In2O3 (Ia-3) doped on In sites at an atomic ratio Ce/(Ce + In) = 6.25% (1.9×10²¹ cm⁻³), periodic array of neutral dopants, site beside 6 O, at the undoped r2SCAN lattice, site symmetry 2, no spin-orbit coupling by TASK on r²SCAN geometries (remark: not checked against measurements; another form is close in energy, and other methods may prefer it; dopant states pin the Fermi level, so the carrier count is an estimate) -> Ce-projected weight of the conduction-band edge 0.8 %, difference in conduction band edge energy between spin channels (minority minus majority) 0.008 eV